Calculated properties

Zr3NiAl2N in Fd-3m, spin-orbit: if heavy; r²SCAN; minimum over directions of the phonon-limited resistivity ρ at 300 K (r2SCAN, with SOC correction if any): 75.75 μΩ·cm; resistivity along the most resistive direction divided by that along the least resistive (r²SCAN, any spin-orbit correction included): 1.00; phonon contribution to the resistivity at 77 K from Ziman's formula with the r2SCAN functional and any spin-orbit coupling (SOC) correction: 8.69 μΩ·cm; temperature coefficient of the phonon-limited resistivity at 300 K (r2SCAN, with any spin-orbit correction): 0.397 % per K; Drude transport lifetime τ$_{tr}$ at T = 300 K: 23.7 fs; ħω_p (r²SCAN): 1.65 eV